Compound, Space group, System, Functional, Ionization potential [eV]
Sr2ScSbO6(001), "P21/c, no. 14", "terminated by 2 O, with ScSb beneath, from the bulk band edges", HSE, 6.8